DFT results

(10$\bar{1}$3) grain boundary in Ru with interstitial O at site 1 by PET-MAD (a learned potential) => segregation energy normalised per defect -0.76 eV, E$_{GB}$ 0.0700 J m⁻², grain boundary expansion 0.285 Å
second variant of the (21$\bar{3}$0) grain boundary in ruthenium with carbon occupying interstice 1 by HSE06 (our DFT code, on a learned potential's structure, coarse mesh) => segregation energy normalised per defect -1.46 eV
Σ3(112) GB in Cu with S segregated to the large-volume substitutional site by HSE06 (our DFT code, on a learned potential's structure, mesh ang: 24) => segregation energy normalised per defect -0.14 eV
Σ = 3 (111) boundary in copper with carbon occupying interstice 1 (5-fold cell) by r²SCAN => segregation energy normalised per defect -0.272 eV, E$_{GB}$ -0.128 J m⁻², grain boundary expansion 0.139 Å, RA product 0.406 fΩ m²
a Σ27(115) grain boundary in Cu with O for its roomy atom, in a 3-fold cell by r2SCAN (our DFT code, on a learned potential's structure, mesh ang: 32) => segregation energy normalised per defect -0.0700 eV
Σ3(112) GB in W with P segregated to the large-volume substitutional site by HSE06 (our DFT code, on a learned potential's structure, mesh ang: 24) => segregation energy normalised per defect -1.17 eV
vacancy-containing Σ3(111) Mo grain boundary (large-volume atomic site vacant) by r2SCAN (VASP, on a learned potential's structure, cutoff ev: 450, mesh ang: 32, semicore: True) => segregation energy normalised per defect -3.01 eV
(10$\bar{1}$1) grain boundary in Ru with interstitial S at site 2 by LDA (VASP, on a learned potential's structure, mesh ang: 32) => segregation energy normalised per defect -1.17 eV, E$_{GB}$ -0.8 J m⁻²